Simulation summary

- Cs2Tl2Cl3F3 (space group R3m): HSE06 theoretical band gap 3.22 eV
- HfTaC2 (space group R-3m), Cl substituting for C, 12.5% Cl: LDA lattice constant a 3.234 Å, lattice constant c 15.86 Å, mean distance from the doped site to its 6 nearest neighbours 2.479 Å, change in volume per atom 5.516 %
- ordered AsSbSe0.5Te0.5S2, isolated sheet: HSE06@PBE theoretical band gap 1.03 eV
- TiTaSi4 (space group Amm2), neutral V_Si defect (site 4 of 4), supercell size: 30 atoms, reference: pure elements: PBEsol formation energy 0.41 eV